crystal  theory  density [g/cm³]  energy above competing phases [meV/atom]  cohesive energy [eV/atom]  experiment
wurtzite-stannite CdCu<sub>2</sub>SiS<sub>4</sub>  r²SCAN  4.30  -17  3.80  density 4.27 g/cm³ (orthorhombic, X-ray density)